{"compound": "Mg2Ni3Ir", "space_group": "R-3m", "method": "DFT-r2SCAN", "average volume of magnesium atoms by Bader partitioning [Å3]": 5.6, "average volume of nickel atoms by Bader partitioning [Å3]": 15.1, "average volume of iridium atoms by Bader partitioning [Å3]": 25.1}
{"compound": "Fe2Rh3Pt2", "space_group": "Cmmm", "method": "DFT-r2SCAN", "average volume of iron atoms by Bader partitioning [Å3]": 10.1, "average volume of rhodium atoms by Bader partitioning [Å3]": 14.6, "average volume of platinum atoms by Bader partitioning [Å3]": 17.3}